| Crystal | Symmetry | System | Functional | Remark | Result |
|---|---|---|---|---|---|
| dissociative electron attachment to gas-phase ZrCl(OH)2 yielding Cl⁻ and Zr(OH)2 | - | - | PBE0-D3(BJ)//ωB97X-D3(BJ) | not checked against measurements; a ground state's spin is unsure | thermodynamic energy threshold E_thr at 0 K 1.88 eV |
| p(2×2)-reconstructed Si(100) slab (initially adsorbate-free, tilted dimers) with HF added at an areal density of 3.4 nm⁻² | - | recoil ejection of SiF from the surface, center-of-mass impulse on SiF along the outward normal, with its Si atom 1.51 Å below the highest atom and 3 Si-Si bonds to the substrate, cell area 1.18 nm², T = 0 K | HSE06 on r2SCAN geometries | the same calculation in r2SCAN missed its lab check on differences between elements' cohesive energies | energy cost of removing a neutral SiF group with both fragment and surface held rigid 6.46 eV |
| amorphous SiO2 surface bearing 4.1 OH groups per nm² | - | reaction O-H* + Hf(NMe2)4 → O-Hf(NMe2)3* + HNMe2 (Hf(NMe2)4 = tetrakis(dimethylamido)hafnium) at a full inhibitor layer of methanesulfonic acid (bound by MeSO3H + OH* → CH3SO3* + H2O; 3.4 per nm²), less one molecule per cell,, supercell area of 1.45 nm² | ωB97M-V//r2SCAN+rVV10 | not checked against measurements; an unconfirmed saddle; one patch of a glass that a learned potential made; the slab has a lower form | ΔE‡ relative to the separated reactants -0.98 eV; surface reaction barrier starting from the adsorbed state -0.06 eV |
| a free-standing (111) film of 10 cation layers cut from polar orthorhombic (Pca21) ZrO2 | - | polar axis c, bare | r2SCAN+rVV10 | not checked against measurements; includes the effect of the field from its faces' net charge | excess stress per surface in the direction of the 7.17 Å cell edge (positive values tensile) 1.65 N/m; excess in-plane normal force per unit width per face perpendicular to the 7.17 Å cell edge (positive in tension) 2.28 N/m; magnitude of the excess shear stress per face along the 7.17 Å cell edge 0.54 N/m |
| gaseous CH2=CMeCOOMe⁻ | - | doublet, anion of: methyl methacrylate | ωB97X-D3(BJ) | the ion is at best metastable | smallest carbon-hydrogen bond distance 1.092 Å; longest C-H bond 1.106 Å; smallest carbon-oxygen bond distance 1.257 Å; longest C-O bond 1.414 Å; shortest distance between two bonded carbon atoms 1.410 Å; bond length r_max(C–C) 1.514 Å |
| one F atom replacing one O atom in amorphous Ga-Zn oxide (Ga:Zn atomic ratio 1:5) | - | EF = EC, relative to ½F2 and ½O2, O site with Zn neighbors at 1.89, 1.94, 1.96 and 2.19 Å in the pristine host | HSE06 (relaxed in HSE06) | a learned potential made the glass; not checked against measurements; one site in one model; the ion has left its site, so it's more like an interstitial near a neutral vacancy | E_f (q = -1) -0.44 eV |
| an antiparallel bilayer of WS2 sliding from AbA BaB to AbA CbC stacking | - | sites lettered from the bottom, anions in capitals | r2SCAN+rVV10 | not checked against measurements | interlayer Eb (AbA BaB) 21.96 meV Å⁻²; barrier to in-plane interlayer translation out of AbA BaB stacking 21.95 meV per unit cell; sliding energy barrier per unit area from AbA BaB stacking 2.517 meV Å⁻²; sliding energy barrier from AbA CbC stacking 4.58 meV per unit cell; peak shear stress between the layers on leaving the AbA BaB registry 561 MPa |
| SrPdGe3 | I4mm | r2SCAN structure | LAK | - | ρλ along the a axis at constant λ 13.6 ×10⁻¹⁶ Ω m²; resistivity–mean free path product for transport along c, constant-λ approximation 20.5 ×10⁻¹⁶ Ω m²; resistivity scaling figure of merit ρλ (constant-λ approximation, from orientation-averaged σ) 15.3 ×10⁻¹⁶ Ω m² |
| AlCl3 adsorbed on H-terminated Ge(111), with one H on each top Ge atom | - | undissociated, 0.80 molecules/nm² | r2SCAN+rVV10 | - | surface preparation energy (distortion to the adsorption geometry) 0.10 eV; E(adsorbate in adsorbed geometry) − E(relaxed free adsorbate) 0.18 eV; adsorbate-surface interaction energy E_int at the adsorbed geometry -1.00 eV; nonlocal correlation contribution to the adsorption energy (dispersion) -0.26 eV; change in zero-point energy upon adsorption 0.01 eV; maximum harmonic frequency of the adsorbate 572 cm-1 |
| reaction Al(C2H5)3Br* + TiBr3* → Al(C2H5)2Br* + Ti(C2H5)Br3* on the Al-terminated Al3Ti(110) surface | - | - | rev-vdW-DF2 | the barrier may be too low, as DFT didn't follow the whole path; a reactant or product has no intact minimum | Al-C bond length in the transition state (breaking bond) 2.62 Å; r(C···Ti) of the newly forming bond in the transition structure 3.19 Å; ν_imag of the transition state (magnitude, slab frozen) 42 cm-1; total net Bader charge of the adsorbed species in the TS geometry -1.69 e; ZPE(TS) − ZPE(reactant state) 0.03 eV |
| clean (0001) facet of β-Si3N4 | - | etch step *NH2 + *NH → *N + NH3(g) (NH3 forming from NH2 and a neighbouring NH; once the site has reacted with 3 HCl), cell area 1.50 nm² | rev-vdW-DF2//r2SCAN+rVV10 | not checked against measurements; the initial surface may have a lower form; the surface is metastable, as it has a lower form | ΔE‡ 1.08 eV; reverse barrier from the adsorbed products 1.36 eV; overall barrier including desorption (largest rise from any state to a later one) 1.84 eV |
| HF adsorbed on hydroxylated MgO(111), with 13.1 bridging OH per nm² | - | coverage 1.09 per nm², reacted: split into F (on Mg) and OH2 (with OH from the surface, unbound), 1 F-H bond opened | RPBE-D3//r2SCAN+rVV10 | not checked against measurements; other products may be lower | reactive adsorption energy relative to the gas-phase molecule (negative = exothermic) -1.42 eV |
| N on O's site in amorphous In-Zn oxide (In:Zn = 1:3) | - | at an O site originally bonded to Zn at 1.92 Å, Zn at 2.15 Å, In at 2.17 Å, In at 2.43 Å | r²SCAN | a learned potential made the glass; not checked against measurements, and a related check on crystals missed; a single hole may be bound too weakly; one site in one model; includes a lasting rearrangement of the glass | effective correlation energy U 0.05 eV |
| gas-phase electron-impact dissociative ionization e + NiCl(NH2) → NiCl⁺ + NH2 + 2e | - | - | B2GP-PLYP-D3(BJ)//ωB97X-D3(BJ) | not checked against measurements | thermodynamic energy threshold E_thr at 0 K 12.31 eV |
| cyclo[C(CHCH)CHCHCHCHCH]* on Ru(10-11) | - | - | RPBE//rev-vdW-DF2 | the same calculation in rev-vdW-DF2 missed its lab check | formation energy relative to CH4(g) and H2(g) 8.46 eV |
| the aqueous equilibrium [Fe(H2O)6]³⁺ + C3H5NO2S²⁻ ⇌ [Fe(C3H5NO2S)(H2O)3]⁺ + 3 H2O | - | ligand, in any protonation state: L-cysteinate | PBE0-D3(BJ)/SMD//B3LYP-D4 with no outer waters | the same calculation in ωB97M-V/SMD missed its lab check; the method's mean absolute error on like measurements is 8.8 log units; a ligand is largely a radical, so the oxidation state is only formal | log10 of the complex formation constant at 25 °C 48.4 |